- ordered Ga0.5Sc0.5N (P-4m2, No. 115), H_{i}⁰, supercell size: 32 atoms: PBE maximum displacement of a host atom from its unrelaxed position 0.208 Å
- NiO (R-3m, No. 166), H_{i}⁰, supercell size: 28 atoms: PBEsol maximum displacement of a host atom from its unrelaxed position 0.284 Å
- MoN (P6_3/mmc, No. 194), N_{i}⁰, supercell size: 32 atoms: LDA maximum displacement of a host atom from its unrelaxed position 0.481 Å
- SnGeSSe (R3m, No. 160), Se_{i}⁰, supercell size: 28 atoms: r2SCAN maximum displacement of a host atom from its unrelaxed position 1.023 Å
- InP (I-4m2, No. 119), Li_{i}⁰, 32-atom simulation cell, +2% equibiaxial strain parallel to (001): PBEsol maximum displacement of a host atom from its unrelaxed position 0.095 Å
- VPO5 (C2/m, No. 12), v_{V}⁰, supercell size: 28 atoms: PBEsol maximum displacement of a host atom from its unrelaxed position 1.441 Å
- α-MoTe2, H_{i}⁰, supercell size: 24 atoms: rVV10 maximum displacement of a host atom from its unrelaxed position 0.096 Å
- rutile IrO2, H_{i}⁰, supercell size: 24 atoms: r2SCAN maximum displacement of a host atom from its unrelaxed position 0.288 Å
- Cr3FeO6 (R3), neutral Li interstitial, 40-atom cell: PBE maximum displacement of a host atom from its unrelaxed position 0.178 Å
- ordered Cd0.5Zn0.5S (P3m1, No. 156), O_{i}⁰, supercell size: 36 atoms: PBEsol maximum displacement of a host atom from its unrelaxed position 0.503 Å
- SnC (R3m, No. 160), Cu_{i}⁰, supercell size: 32 atoms: PBEsol maximum displacement of a host atom from its unrelaxed position 0.125 Å
- ordered Ge0.75Si0.25 (P3m1, No. 156), O_{i}⁰, supercell size: 32 atoms: PBEsol maximum displacement of a host atom from its unrelaxed position 0.435 Å
- TaMo2ReS8 (Pmm2, No. 25), Mo_{i}⁰, supercell size: 24 atoms: PBE+D3(BJ) maximum displacement of a host atom from its unrelaxed position 0.975 Å
- GaY3N4 (P3m1, No. 156), V_{N}⁰ (site 2 of 4), supercell size: 32 atoms: PBE maximum displacement of a host atom from its unrelaxed position 0.082 Å
- ordered TiSe0.5S0.5 (Imm2, No. 44), H_{i}⁰, supercell size: 32 atoms: PBE maximum displacement of a host atom from its unrelaxed position 0.050 Å
- cubic perovskite LiBaF3, Li_{i}⁰, supercell size: 40 atoms: r2SCAN maximum displacement of a host atom from its unrelaxed position 0.580 Å
- Hf2GeSiO8 (I-4m2, No. 119), V_{O}⁰ (next to 1 Ge), supercell size: 36 atoms: PBEsol maximum displacement of a host atom from its unrelaxed position 0.433 Å
- ZnWO4 (P2/c), neutral O vacancy (2-fold site), 24-atom cell: PBEsol maximum displacement of a host atom from its unrelaxed position 0.179 Å
- Ge (P-3m1), neutral Ge interstitial, 36-atom cell: PBEsol maximum displacement of a host atom from its unrelaxed position 0.110 Å
- Li2TaNbO6 (R3), neutral H interstitial, 40-atom cell: PBE maximum displacement of a host atom from its unrelaxed position 0.473 Å
- Ca2Y2CAs2 (P-6m2, No. 187), H_{i}⁰, supercell size: 28 atoms: PBEsol maximum displacement of a host atom from its unrelaxed position 0.164 Å
- CrOCl (Pmmn, No. 59), O_{i}⁰, supercell size: 24 atoms: r2SCAN+rVV10 maximum displacement of a host atom from its unrelaxed position 0.956 Å
- InGaO3 (R-3, No. 148), In_{i}⁰, supercell size: 40 atoms: PBE maximum displacement of a host atom from its unrelaxed position 0.528 Å
- 1T-PtSe2 (P-3m1, No. 164), Li_{i}⁰, 27-atom simulation cell, +2.4% equibiaxial strain parallel to (0001): rev-vdW-DF2 maximum displacement of a host atom from its unrelaxed position 0.084 Å
- D022 TiAl3 (I4/mmm), neutral H interstitial, 36-atom cell: r2SCAN maximum displacement of a host atom from its unrelaxed position 0.060 Å
- InAlO3 (R3m), neutral Al interstitial, 35-atom cell: PBE maximum displacement of a host atom from its unrelaxed position 1.150 Å
- InGaPAs (R3m, No. 160), H_{i}⁰, 28-atom supercell, -0.75% in-plane biaxial strain, (0001)-oriented in the ordered crystal's frame: PBE maximum displacement of a host atom from its unrelaxed position 0.499 Å
- CdZnO2 (P-4m2), neutral F interstitial, 32-atom cell: LDA maximum displacement of a host atom from its unrelaxed position 1.518 Å
- Hf3S4Se2 (P-3m1), neutral H interstitial, 36-atom cell: PBE+D3(BJ) maximum displacement of a host atom from its unrelaxed position 0.108 Å
- NaAlSi (P4/nmm, No. 129), H_{i}⁰, supercell size: 24 atoms: r2SCAN maximum displacement of a host atom from its unrelaxed position 0.275 Å
- Cu2ZnSnS4 (I-4), neutral Sn interstitial, 32-atom cell: PBE maximum displacement of a host atom from its unrelaxed position 1.884 Å
- GaAl3B2N6 (Cm), neutral Al interstitial, 36-atom cell: PBE maximum displacement of a host atom from its unrelaxed position 2.270 Å